Within AM05, Sr8SiGe3O16 in P1 (remark: doubtful: it includes the strain energy of another functional's geometry) is found to have an energy of mixing from Sr2SiO4 and Sr2GeO4 in the P21/c structure of 3.512 meV/atom.